Task: estimate the DFT (LDA) result for a sheet of GaS (C2/m) (2 layers).
Answer: electron effective mass 0.27 mₑ

Task: estimate the DFT (r2SCAN) result for cubic PdSnS (P2_13, #198) (remark: doubtful: the gap is so narrow that the bands may be inverted).
Answer: electron effective mass 1.17 mₑ

Q: What does DFT (r2SCAN) give for hexagonal BeZn2STe2 (P6_3mc, #186)?
A: The electron effective mass is 0.20 mₑ.

Q: What does DFT (PBEsol) give for NaLiCO3 (P63/mmc)?
A: The electron effective mass is 0.74 mₑ.